r2SCAN+rVV10 run on one Cu adatom on Cu(100) with substitutional Ge at x = 0.25 in the first atomic layer (remark: this method missed its lab check on metal adatoms; the added element's arrangement is assumed) finished: adsorption energy from the free atom (negative if bound) = -3.185 eV